DFT results

cubic La3Co4Si4 [I-43m, #217]
functional: DFT-r2SCAN
stiffness coefficient c11: 206 GPa
stiffness coefficient c12: 53.5 GPa
stiffness coefficient c44: 57.7 GPa

SrY2Mg9 [R-3m]
functional: DFT-r2SCAN
stiffness coefficient c11: 72.7 GPa
stiffness coefficient c12: 20.5 GPa
stiffness coefficient c13: 19.6 GPa
stiffness coefficient c33: 74.8 GPa
stiffness coefficient c44: 24.8 GPa
stiffness coefficient c14: 2.1 GPa

Sr2YCu2NbO8 [P4/mmm]
functional: DFT-r2SCAN
stiffness coefficient c11: 362 GPa
stiffness coefficient c12: 116 GPa
stiffness coefficient c13: 72.3 GPa
stiffness coefficient c33: 188 GPa
stiffness coefficient c44: 51.2 GPa
stiffness coefficient c66: 102 GPa

tetragonal Ca2Pt7GaSi3 [I-4m2, #119]
functional: DFT-r2SCAN
stiffness coefficient c11: 221 GPa
stiffness coefficient c12: 119 GPa
stiffness coefficient c13: 125 GPa
stiffness coefficient c33: 220 GPa
stiffness coefficient c44: 53.1 GPa
stiffness coefficient c66: 70.7 GPa

orthorhombic HfZr2N [Immm, #71]
functional: DFT-r2SCAN
stiffness coefficient c44: 89.7 GPa
stiffness coefficient c55: 14.8 GPa
stiffness coefficient c66: 78.9 GPa

rhombohedral Pt4B [R-3m, #166]
functional: DFT-r2SCAN
stiffness coefficient c11: 377 GPa
stiffness coefficient c12: 209 GPa
stiffness coefficient c13: 171 GPa
stiffness coefficient c33: 348 GPa
stiffness coefficient c44: 24.8 GPa
stiffness coefficient c14: -2.0 GPa

tetragonal Mg4Rh3Pt [I4/mmm, #139]
functional: DFT-r2SCAN
stiffness coefficient c11: 230 GPa
stiffness coefficient c12: 65.7 GPa
stiffness coefficient c13: 98.1 GPa
stiffness coefficient c33: 197 GPa
stiffness coefficient c44: 82.9 GPa
stiffness coefficient c66: 49.6 GPa

triclinic CaFeV(P2O7)2 [P1, #1]
functional: r2SCAN+U
stiffness coefficient c44: 57.5 GPa
stiffness coefficient c55: 55.7 GPa
stiffness coefficient c66: 24.7 GPa
stiffness coefficient c14: -6.2 GPa
stiffness coefficient c15: 2.9 GPa
stiffness coefficient c16: 20.7 GPa

monoclinic ZnFe2(AsO4)2(OH)2 [P2_1/c, #14]
functional: r2SCAN+U
stiffness coefficient c46: -4.0 GPa

orthorhombic Zr3Rh4Cu [Pmmm, #47]
functional: DFT-r2SCAN
stiffness coefficient c11: 279 GPa
stiffness coefficient c12: 166 GPa
stiffness coefficient c13: 144 GPa
stiffness coefficient c22: 242 GPa
stiffness coefficient c23: 141 GPa
stiffness coefficient c33: 253 GPa

CuInGa5 [P4/mmm]
functional: DFT-r2SCAN
remark: elastically unstable
stiffness coefficient c11: 95.0 GPa
stiffness coefficient c12: 39.9 GPa
stiffness coefficient c13: 47.0 GPa
stiffness coefficient c33: 84.3 GPa
stiffness coefficient c44: -16.9 GPa
stiffness coefficient c66: 18.6 GPa

tetragonal Pt5TlAs [P4/mmm, #123]
functional: DFT-r2SCAN
stiffness coefficient c11: 256 GPa
stiffness coefficient c12: 196 GPa
stiffness coefficient c13: 158 GPa
stiffness coefficient c33: 275 GPa
stiffness coefficient c44: 49.9 GPa
stiffness coefficient c66: 92.3 GPa

tetragonal MgZrWO6 [P4_2nm, #102]
functional: DFT-r2SCAN
stiffness coefficient c11: 240 GPa
stiffness coefficient c12: 156 GPa
stiffness coefficient c13: 117 GPa
stiffness coefficient c33: 382 GPa
stiffness coefficient c44: 84.4 GPa
stiffness coefficient c66: 170 GPa

orthorhombic SrCuGa2 [Cmcm, #63]
functional: DFT-r2SCAN
stiffness coefficient c11: 122 GPa
stiffness coefficient c12: 29.1 GPa
stiffness coefficient c13: 47.9 GPa
stiffness coefficient c22: 85.2 GPa
stiffness coefficient c23: 25.2 GPa
stiffness coefficient c33: 109 GPa

monoclinic Sc6CSe3S2 [C2/m, #12]
functional: DFT-r2SCAN
stiffness coefficient c11: 183 GPa
stiffness coefficient c12: 47.9 GPa
stiffness coefficient c13: 61.7 GPa
stiffness coefficient c22: 181 GPa
stiffness coefficient c23: 60.0 GPa
stiffness coefficient c33: 180 GPa

LaPdZn [P63/mmc]
functional: DFT-r2SCAN
stiffness coefficient c11: 110 GPa
stiffness coefficient c12: 101 GPa
stiffness coefficient c13: 54.0 GPa
stiffness coefficient c33: 80.5 GPa
stiffness coefficient c44: 18.8 GPa